Calculated properties

1. F15Hf2LuZn2 (space group R3c, rhombohedral): PBE0 electronic contribution to the dielectric constant 1.98, frequency of the softest optical mode at the Brillouin-zone center 33 1/cm, highest Γ-point phonon frequency including LO–TO splitting 658 1/cm
2. Na8Li(CN2)3(N3)3 (space group Pm-3m): r²SCAN electronic contribution to the dielectric constant 2.56, wavenumber of the softest optical phonon 70 1/cm, highest Γ-point phonon frequency including LO–TO splitting 2135 1/cm, inverse effective dielectric constant (1/ε∞ − 1/ε_0) 0.275